Computed values

Mn<sub>3</sub>Pt<sub>7</sub> (C2/m) by r²SCAN → minimum first-shell distance around Pt 2.718 Å, distance from platinum to the furthest atom in its first coordination sphere 2.813 Å
Nb<sub>2</sub>RuCo<sub>3</sub> (R-3m) by PBEsol (remark: doubtful: two programs disagree under PBEsol) → Im(ñ) at 589 nm 4.390
Ca<sub>2</sub>CoPt<sub>3</sub> (R-3m) by PBEsol+SOC (remark: not the ground state) → magnetic moment 0.28 Bohr magnetons per atom
PtPdAuGa (P4mm) by PET-OMAD-S (machine-learned potential) (remark: without LO-TO splitting) → ω<sub>max</sub>(Γ) 220 cm^-1
Ni<sub>4</sub>BPb (P4/mmm) by HSE06 (remark: without LO-TO splitting) → ω<sub>max</sub>(Γ) 489 cm^-1
IrCo<sub>6</sub> (R-3m) by r²SCAN → E<sub>f</sub> 0.03 eV per atom
ordered Sn<sub>0.25</sub>Ge<sub>0.75</sub>S<sub>0.25</sub>Te<sub>0.25</sub>Se<sub>0.5</sub> (Pm), Pm site ordering, fraction of unlike pairs = 46% by r²SCAN (remark: doubtful: it includes the strain energy of another functional's geometry) → energy difference ΔE with respect to the Pm arrangement having 62% dissimilar-atom pairs 14.98 meV per atom
NiAlSn (F-43m) by MACE-MPA-0 (machine-learned potential) → polycrystalline longitudinal sound velocity 5.022 km s⁻¹, transverse elastic wave velocity in the polycrystal 2.742 km s⁻¹, elastic Debye temperature θ<sub>D</sub> 350.5 K
Ru<sub>6</sub>HfGe<sub>4</sub> (P-6m2) by PET-OMat-S (machine-learned potential) → volume 15.3 Å3/atom
Ba4Sn2Sb5 (P2/m) by r²SCAN → E<sub>f</sub> -0.85 eV per atom
Cs<sub>2</sub>YbBrCl<sub>3</sub> (Cmcm) by HSE06 → E − E(Immm ordering) -30.18 meV per atom
MgNa<sub>2</sub>SnSe<sub>4</sub> (I-4) by HSE06 → calculated E<sub>g</sub>^dir 2.767 eV, harmonic mean of the directional hole effective masses 0.647 m_0
Na4Ta3NbO12 (Im-3m) by SevenNet-0 (machine-learned potential) → Voigt–Reuss–Hill shear modulus 99.71 GPa, Young's modulus (Voigt–Reuss–Hill average) 254.6 GPa, stiffness matrix element C11 412.4 GPa, stiffness matrix element C12 79.06 GPa, stiffness matrix element C44 69.76 GPa, Poisson's ratio from the Hill-averaged bulk and shear moduli 0.277
Co4Ga3Al (R-3m), at 6 GPa by HSEsol → N(E) within ~0.2 eV of E<sub>F</sub> 0.237 states/eV per atom
CdSnCl<sub>6</sub> (R-3) by optB88-vdW → stiffness matrix element C13 24.74 GPa, stiffness matrix element C33 55.76 GPa, stiffness matrix element C44 16.48 GPa, Poisson's ratio from the Hill-averaged bulk and shear moduli 0.308, polycrystalline longitudinal sound velocity 3.819 km s⁻¹, transverse elastic wave velocity in the polycrystal 2.013 km s⁻¹
Rb<sub>2</sub>InBiBr<sub>6</sub> (Fm-3m) by HSE06 → crystallographic density D<sub>x</sub> 3.886 g cm⁻³, average distance from each atom to its closest neighbor 3.144 Å, lattice constant a 11.85 Å, ⟨d⟩ from the Br site to its 2 NNs 2.963 Å